Calculated properties

r2SCAN+rVV10 predicts that a surface O atom (bonded to H and Hf, and to C of the adsorbate; 0.3 Å above the adsorbate-free surface's top heavy atom) beside intact adsorbed acetone on hydroxylated monoclinic HfO₂ (1̄11) facet with 2.3 terminal OH and 2.3 μ-OH groups per nm² (coverage 0.76 per nm²) (remark: a bond of the surface opens) has a bond distance R(O–H) of 0.97 angstrom, a bond distance R(O–Hf) of 2.28 angstrom and an O(surface)-C(adsorbate) bond distance of 1.53 angstrom. r2SCAN+rVV10 predicts that a surface O atom (bonded to H and Si, and to Mo of the adsorbate; donating an H bond to O; 0.2 Å below the adsorbate-free surface's top heavy atom) beside the adsorbed product of the step O-MoCl4* + iPrOH → O-MoCl3(OiPr)* + HCl (earlier: MoCl5 binds at O-H and loses Cl as HCl) on α-cristobalite SiO₂(101) surface with 4.9 single silanol groups per nm² (coverage 0.61 per nm²) (remark: the product may have lower forms) has a bond distance R(O–H) of 0.98 angstrom, a bond distance R(O–Si) of 1.67 angstrom, an O(surface)-Mo(adsorbate) bond distance of 2.34 angstrom and a H···O distance of the donated hydrogen bond of 1.94 angstrom. r2SCAN+rVV10 gives a surface O atom (bonded to H and Al, and to Al of the adsorbate; donating 2 H bonds to O; 0.2 Å above the adsorbate-free surface's top heavy atom) beside the adsorbed product of the step O-H* + O-AlMe2* → (O)2AlMe* + CH4 (earlier: AlMe3 monomer binds at O-H and loses Me as CH4) on hydroxylated (0001) surface of α-Al₂O₃ with a bridging OH density of 15.3 nm⁻² (coverage 0.73 per nm²) (remark: the product may have lower forms) a bond distance R(O–H) of 0.98 angstrom, a bond distance R(O–Al) of 1.87 angstrom, an O(surface)-Al(adsorbate) bond distance of 1.87 angstrom and a min. donated HB length (H···O) of 2.06 angstrom.